Calculated properties

According to SevenNet-0 (machine-learned potential), the zirconium gallium aluminum carbide Zr4GaAlC2 (space group P-6m2, No. 187) has a wavenumber of the lowest-lying optical phonon at the Brillouin zone centre (negative if imaginary) of 48.84 1/cm.

According to DFT (PBEsol), HfZrO4 (space group I41/a) (-1.2% uniaxial strain along [001]) has an elastic strain energy of 1.767 meV atom⁻¹ and a σ (uniaxial, tension positive) of -3.942 GPa.

At the DFT (PBE) level, CdZn3S2Se2 (space group P3m1, No. 156) (-3.6% equibiaxial strain in (0001)) shows a me* of 0.11 m₀.

According to DFT (PBE), the hafnium zirconium silicide Hf3Zr4Si (space group Pmm2, No. 25) has a density of 8.882 g cm⁻³, a mean nearest-neighbour (NN) spacing of 2.998 Å, a unit cell dimension a of 3.231 Å, a lattice parameter b of 9.891 Å, a lattice parameter c of 5.432 Å and an average of the 12 shortest interatomic distances from the Si site of 3.073 Å.

At the PBE+D3(BJ) level, GePtS2Se2 (space group P3m1, No. 156) (+3% equibiaxial strain in (0001)) shows an elastic strain energy of 16.52 meV atom⁻¹ and an average in-plane stress (tensile positive) of 4.383 GPa.

At the Stillinger-Weber (force field) level, zinc-blende CdSe (space group F-43m) (at 8 GPa) (remark: without LO-TO splitting) shows a highest Γ-point phonon frequency of 289 1/cm. In experiments on CdSe (zincblende, F-43m) at ambient pressure, the zone-centre TO phonon is 169 cm⁻¹ (300 K).

According to PBEsol+U, BaZnOS (space group Cmcm, No. 63) (under uniaxial strain of -1% in the [100] direction) has a calculated smallest valence-to-conduction band gap at the same k-point of 2.505 eV.

At the r2SCAN+D3(BJ) level, ordered Rb0.6Na0.4Br (space group I4/mmm, No. 139) (+1.5% equibiaxial strain in (001)) shows a me* of 0.39 m₀.